Within GGA-PBEsol, ordered Hf0.75Zr0.25C in P4/mmm is found to have an E_form of -0.99 eV per atom.
Within HSE06, La2Ga2TeSe3 in Pm is found to have an E_form of -1.50 eV per atom.
Within GGA-PBEsol, Ti5Cu in Cmmm is found to have an E_form of 0.02 eV per atom.
Within GGA-PBEsol, LaY2Cd3 in P-3m1 is found to have an E_form of -0.34 eV per atom.